crystal & symmetry & system & method & remark & result \\
\hline
amorphous SiO$_{2}$ film surface with an areal OH density of 4.1/nm² & - & reaction O-H* + MoCl5 → O-MoCl4* + HCl at a full inhibitor layer of 1,2,4-triazole (bound by triazole + OH* → C2H2N3* + H2O; 3.4 per nm²), 1.45 nm² cell & HSE06-D3(BJ)//r2SCAN+rVV10 & not checked against measurements; one patch of a glass that a learned potential made; the slab has a lower form & transition-state level, with the zero of energy at the separated reactants 2.25 eV; activation barrier relative to the adsorbed state 3.78 eV; inhibitor-induced shift in transition-state energy (inhibited minus uninhibited surface, each at its best site) 2.76 eV; ΔE, separated reactants → adsorbed products 0.38 eV; reaction energy to the fully separated products, referenced to the separated reactants 0.83 eV \\
O vacancy in amorphous In–Ga–Zn–O with a cation ratio In:Ga:Zn of 1:1:2 & - & 162-atom sample no. 5, Fermi level at the conduction band minimum, against ½O2 & hybrid DFT (HSE06) & a learned potential made the glass; not checked against measurements & ΔE$_{f}$ of the most stable configuration among the sites, q = +2 2.83 eV; ΔE$_{f}$ of the most stable configuration among the sites, q = 0 2.48 eV \\
bare monoclinic ZrO2(-111) & - & Cl atom (bonded to O of the surface) of reacted Cl2 (split into Cl (on O) and Cl (on Zr)), coverage 0.75 per nm² & PBEsol ΔSCF on r2SCAN+rVV10 geometries & its lab check passed, but had no case like this; other products may be lower; less sure, as electrons probably drifted into a level that the hole pulls down & E$_{B}$(Cl 2p3/2) (adsorbate-free surface E$_{vac}$ = 0, calibrated to one experimental line) 205.62 eV \\
gas-phase reaction AlHMe2 + HF → AlMe2F + H2 & - & - & r2SCAN-D4//ωB97M-V & not checked against measurements; the reactants first form a complex; the barrier from the reactants' complex may be much higher & one-step activation enthalpy at 298 K relative to the separated reactants -55.2 kJ/mol \\
a-InGaZnO$_{4}$ (cooling rate 3 K/ps) & - & O atom (bonded to 2 Ga and 1 Zn; 3.73 Å from the defect) at interstitial H (charge -1; as a hydroxyl; nearest metals Ga at 2.4 Å, In at 2.4 Å, Zn at 2.4 Å, In at 2.7 Å and Ga at 3.4 Å) & DFT (r2SCAN) & such values missed their lab check; a learned potential made the glass; metals trap two of the electrons, and in HSE06 such forms are almost never as stable as charge +1; includes a lasting rearrangement of the glass & ¹⁷O quadrupolar coupling constant C_Q -3.55 MHz; quadrupole asymmetry parameter η 0.78 \\
a free-standing (-101) film of 8 cation layers cut from monoclinic (P21/c) HfO2 & - & with 3 NH3 taken up on each face per 35 Å² cell & r2SCAN+rVV10 & not checked against measurements; some molecules are loosely bound and turn easily; sensitive to the arrangement of H & ECN of cation layer 1 from the higher-vacuum-level face 6.2; ECN of cation layer 2 from the higher-vacuum-level face 6.8; ECN of cation layer 3 from the higher-vacuum-level face 6.7; ECN of cation layer 4 from the higher-vacuum-level face 6.7; ECN of cation layer 5 from the higher-vacuum-level face 6.8; ECN of cation layer 6 from the higher-vacuum-level face 6.7 \\
amorphous Si$_{3}$N$_{4}$ with 4.3 NH$_{2}$ and 4.3 NH per 100 Å² of surface & - & reaction Mo(CO)6 → Mo(CO)5* + CO at a full inhibitor layer of benzotriazole (bound by benzotriazole + NH2* → C6H4N3* + NH3; 3.4 per nm²), 1.16 nm² cell, gas at 10 Pa & transition-state theory on ωB97M-V//r2SCAN+rVV10 & not checked against measurements; a higher saddle may lie on the way; from a constrained structure, not a true saddle; its edge-sharing tetrahedra may be unusually reactive; one patch of a glass that a learned potential made; the constraint may raise the top; the slab has a lower form; with estimated vibrations & common logarithm of the forward reaction rate coefficient (per second, from the adsorbed state) at 250 °C -17.4 \\
HBr-adsorbed rutile TiO$_{2}$(110) (surface density 0.9 HBr nm⁻², no preadsorbed species) & - & 1.15 nm² cell & r2SCAN+rVV10 & sensitive to the slab's thickness & number of broken back bonds per cell 0.0 \\
carbon (C) & Fd$\bar{3}$m & $\mathrm{H_{i}}$, charge -1 & hybrid DFT (HSE06) & from a small supercell, whose images affect the defect strongly & H self-force constant along the softest principal axis 7.5 eV/Å²; intermediate principal value of the onsite force-constant tensor Φ$_{ii}$ of the hydrogen atom 7.5 eV/Å²; largest eigenvalue of the on-site force-constant matrix of H 19.7 eV/Å² \\
gas-phase reaction B(NEt2)3 → B(NHEt)(NEt2)2 + C2H4 & - & - & transition-state theory on ωB97M-V//PBE0-D3(BJ) & not checked against measurements & log10 of the first-order rate coefficient at the high-pressure limit, in s⁻¹, at 200 °C -19.0; log10 of the first-order rate coefficient at the high-pressure limit, in s⁻¹, at 300 °C -13.2; log10 of the first-order rate coefficient at the high-pressure limit, in s⁻¹, at 400 °C -9.2 \\
surface decomposition of CH$_{3}$C(CH$_{2}$)CH$_{2}$* to CH$_{3}$C(CH)CH$_{2}$* + H* on the Si termination of Mo$_{3}$Si(110) & - & - & harmonic transition-state theory on rev-vdW-DF2 & this method missed its lab check on barriers & log10(k$_{1}$/s⁻¹), forward step, T = 200 °C 4.4; log10(k$_{1}$/s⁻¹), forward step, T = 300 °C 5.7; log10(k$_{1}$/s⁻¹), forward step, T = 400 °C 6.6; log10(k$_{rev}$/s⁻¹) at 300 °C, per site at unit coverages 7.2 \\
Ru_Mo with an adjacent S vacancy in freestanding single-layer 2H-MoS$_{2}$ & - & - & r2SCAN+rVV10 & not checked against measurements & binding energy E$_{b}$ for neutral defects (positive means attraction) 1.63 eV \\
gas-phase ion-pair formation e⁻ + TiCpMe3 → TiCpMe2⁺ + CH3⁻ + e⁻ & - & - & r2SCAN-D4//ωB97X-D3(BJ) & not checked against measurements & 0 K thermochemical threshold energy 8.96 eV \\
isolated slab with 6 metal-atom layers built from bulk ferroelectric Pca21 Hf$_{0.5}$Zr$_{0.5}$O$_{2}$ in the (001) orientation & - & polar axis c, Hf and Zr in alternate planes, with 1 × (F⁻ added on the positive face and H⁺ added on the negative face) per 26 Å² cell & HSE06 on r2SCAN+rVV10 geometries & not checked against measurements; sensitive to the arrangement of H; the k-mesh can miss a band edge & depth of the bulk conduction band minimum below the vacuum level of the positive polar face 1.76 eV; electron affinity of the P− face measured from the bulk E$_{C}$ 1.70 eV \\
alpha-aluminum(III) oxide & - & $\mathrm{As_{O}}$, charge -1, no free-carrier scattering, 1e20 defects/cm³ & PBEsol (partly with r2SCAN force constants) + T-matrix and Boltzmann transport & the same calculation in r2SCAN missed its lab check on dopants that give free carriers & average phonon-defect relaxation rate 1/τ at 2 THz, mass mismatch only 0.45 ns⁻¹; average phonon-defect relaxation rate 1/τ at 3 THz, mass mismatch only 3.2 ns⁻¹; average phonon-defect relaxation rate 1/τ at 4 THz, mass mismatch only 19 ns⁻¹; average phonon-defect relaxation rate 1/τ at 6 THz, mass mismatch only 120 ns⁻¹; average phonon-defect relaxation rate 1/τ at 8 THz, mass mismatch only 63 ns⁻¹; average phonon-defect relaxation rate 1/τ at 12 THz, mass mismatch only 31 ns⁻¹ \\
clean Co(0001) & - & C atom (in C7H10Pt; bonded to H and 2 C, and to 2 Co of the surface) of reacted Pt(MeCp)Me3 (split into C7H10Pt (on Co) and 2 × CH3 (on Co)), coverage 1.19 per nm² & RPBE ΔSCF on r2SCAN+rVV10 geometries & its lab check passed, but had no case like this; other products may be lower & C 1s BE (vs. E$_{F}$, one-point calibration to experiment) 284.28 eV \\
originally adsorbate-free NiSi(010) (space group setting Pnma, shortest cell edge b) after an uptake of 3.5 I atoms/nm² & - & 1.13 nm² cell & r2SCAN+rVV10 & a rebuilt layer, which a real surface needn't reach; from a provisional projection; the starting surface has a lower form & mean I-Ni ICOHP (added I bonded to 1 Ni and 1 Si) -1.03 eV; mean I-Ni bond order ICOBI (added I bonded to 1 Ni and 1 Si) 0.19; mean I-Si ICOHP (added I bonded to 1 Ni and 1 Si) -3.56 eV; mean I-Si bond order ICOBI (added I bonded to 1 Ni and 1 Si) 0.64 \\
monoclinic (P21/c) HfO2 with Si on 6.25% of the cation sites & - & stress-free, one quasi-random Hf30Si2O64 cell & DFT (r2SCAN) & not checked against measurements & min(a$_{pc}$, b$_{pc}$, c$_{pc}$) 5.108 Å; second-longest pseudocubic lattice parameter 5.119 Å; largest of the three pseudocubic cell lengths 5.342 Å \\
cyclo[CCH$_{2}$CH$_{2}$CHCHCH$_{2}$CH$_{2}$CH]* → cyclo[CCH$_{2}$CH$_{2}$CHCCH$_{2}$CH$_{2}$CH]* + H* on Ir(111) & - & - & rev-vdW-DF2 & - & d$_{TS}$(C-H), breaking bond 1.40 Å; modulus of the imaginary harmonic frequency of the transition structure on a rigid slab 396 cm-1; net adsorbate charge at the transition state from Bader analysis -0.32 e; E$_{ZPE}$(TS) − E$_{ZPE}$(IS) -0.15 eV \\
the gas-phase dissociative ionization e⁻ + Se(SH) → Se + SH⁺ + 2 e⁻ & - & - & ωB97M-V//ωB97X-D3(BJ) & not checked against measurements & 0 K thermochemical threshold energy 13.07 eV \\
reaction Mo((CH3)3CN)* → Mo* + (CH3)3CN* on Mo(110) precovered with 10.7 O per nm² & - & 1.12 nm² cell & r2SCAN+rVV10//rev-vdW-DF2 & this method puts whole depositions too far uphill; the layer rearranges into a higher form than its reference, and a lower one may exist; the layer has a lower arrangement that the search missed & reaction energy with each species adsorbed separately -0.45 eV \\
the reaction RuF5(g) + 5/2 SiH(CH3)3(g) → Ru(s) + 5/2 SiF(CH3)3(g) + 5/2 HF(g) & - & - & CCSD(T) with measured sublimation enthalpies & - & reaction enthalpy at 298 K -9.77 eV \\
gaseous GeMe3Cl & - & name: chlorotrimethylgermane & binary-encounter-Bethe (BEB) theory on Hartree-Fock orbitals with an ωB97M-V threshold & not checked against measurements & total ionisation cross section σ$_{ion}$ for 100 eV electrons 14.7 Å²; total ionisation cross section σ$_{ion}$ for 200 eV electrons 11.4 Å²; total ionisation cross section σ$_{ion}$ for 500 eV electrons 6.51 Å²; total ionisation cross section σ$_{ion}$ for 1000 eV electrons 3.91 Å² \\
SiCl$_{2}$N(CH$_{3}$)$_{2}$* → N(CH$_{3}$)$_{2}$* + SiCl$_{2}$* on Si-terminated IrSi(011) (lattice parameters b < a < c) & - & - & rev-vdW-DF2 & - & d$_{TS}$(N-Si), breaking bond 2.75 Å; modulus of the imaginary harmonic frequency of the transition structure on a rigid slab 88 cm-1; net adsorbate charge at the transition state from Bader analysis -0.17 e; E$_{ZPE}$(TS) − E$_{ZPE}$(IS) -0.06 eV \\